First-principles data

According to PET-MAD-S 1.6 (machine-learned potential), TiIn2F6 (#12) (sheared by +1.5% between the [001] and [010] axes) has an energy relative to the unstrained cell of 0.056 meV/atom and a shear stress of 0.026 GPa.
At the LDA level, InHg2AgTe4 (#121) shows a volume of 33 Å³/atom.
According to LDA (VWN), HfSeH2 (Pmn21) has a density of states within about 0.2 eV of the Fermi level of 0.008 states/eV per atom.
At the GGA-PBEsol level, YVO4 (I41/amd) (-1.5% biaxial strain in the (001) plane) shows a lowest optical phonon at the zone centre (negative if imaginary) of 61.29 cm⁻¹, a mean electronic relative permittivity of 4.359, a long-wavelength refractive index (mean over directions) of 2.088 and a birefringence (extraordinary less ordinary index) of 0.203. Measurements on unstrained YVO4 (tetragonal, I41/amd) find a refractive index of 2.1 (single crystal, average index) and a size of the birefringence of 0.23 (single crystal, at 589 nm).
According to SCAN+rVV10, LuNbS2O2 (C2) (remark: doubtful: it includes the strain energy of another functional's geometry) has an energy of mixing from LuNbO4 and LuNbS4 in the C2/c structure of 151.5 meV/atom.
According to HSE, Nb2TiSi2C5 (#156) has a formation energy of -0.1 eV/atom.
At the HSE level, TiW3Se4Te4 (#25) shows a theoretical band gap of 0.0 eV.
At the HSE level, CoRuSc2 (#225) shows a volume of 16 Å³/atom.
At the r²SCAN level, RbCN (#59) (remark: without LO-TO splitting) shows a highest zone-center phonon of 2140 cm-1.
At the GGA-PBEsol level, Pd5Co (#189) ((10-10)-plane biaxial strain: +2.25%) shows a magnetic moment of 0.6 μB/atom.
According to GGA-PBEsol, TaAlPbSrO6 (#216) has a mean electronic relative permittivity of 5.486, a mean lattice thermal conductivity at 300 K of 3.929 W/(m K), a mean lattice thermal conductivity at 300 K with a single isotope of each element of 3.933 W/(m K), a long-wavelength refractive index (mean over directions) of 2.342 and a birefringence (extraordinary less ordinary index) of 0.000.
At the GGA-PBEsol level, Au3Al2RhS6 (C2/m) shows a volume of 19 Å³/atom.